Simulation summary

TaNbCrRu (P4mm) by r2SCAN meta-GGA → bulk modulus 247 GPa
Pa₃P₄ (I-43d) by r2SCAN meta-GGA → bulk modulus 134 GPa
Sc₃Ni₂In (P4/mmm) by r2SCAN meta-GGA → bulk modulus 96 GPa
LaMg₂PtAu (I4mm) by r2SCAN meta-GGA → bulk modulus 81 GPa
Ti₅Co₆Al (Immm) by r2SCAN meta-GGA → bulk modulus 166 GPa
Ni₂Pd₁₃ (P-1) by r2SCAN meta-GGA → bulk modulus 181 GPa
Cu6GaAl (P-6m2) by r2SCAN meta-GGA → bulk modulus 150 GPa
NbO₂ (P2₁/c) by r2SCAN meta-GGA → bulk modulus 171 GPa; vs lab value: NbO2 (I41/a): bulk modulus = 235 GPa
FeAuSb₄ (P2/m) by r2SCAN meta-GGA → bulk modulus 76 GPa
ZnNiAl₄O₈ (R3m) by r2SCAN+U → bulk modulus 212 GPa
ZnCrSnF6 (Cc) by r2SCAN+U → bulk modulus 25 GPa
CaRuIn4 (Pmma) by r2SCAN meta-GGA → bulk modulus 66 GPa
ordered CoGa₀.₅Al₀.₅ (Fm-3m) by r2SCAN meta-GGA → bulk modulus 178 GPa
V3PdAu (I4mm) by r2SCAN meta-GGA → bulk modulus 155 GPa
AlGeTe (R-3m) by r2SCAN+rVV10 → bulk modulus 32 GPa
Sr3Ca (Pmmm) by r2SCAN meta-GGA → bulk modulus 13 GPa
CaAg2Se2 (P-3m1) by r2SCAN meta-GGA → bulk modulus 57 GPa
ScNi₄Pt (F-43m) by r2SCAN meta-GGA → bulk modulus 193 GPa
YNiPtGa (P63mc) by r2SCAN meta-GGA → bulk modulus 110 GPa
BaZnAlF₇ (P2₁/c) by r2SCAN meta-GGA → bulk modulus 71 GPa
Sr₂RhIr₂ (Immm) by r2SCAN meta-GGA → bulk modulus 100 GPa
LaMg₂Ir₂ (I4/mmm) by r2SCAN meta-GGA → bulk modulus 95 GPa
ordered LaGe₁.₅Si₀.₅ (Imm2) by r2SCAN meta-GGA → bulk modulus 71 GPa
La₃GeBi (Cmcm) by r2SCAN+rVV10 → bulk modulus 46 GPa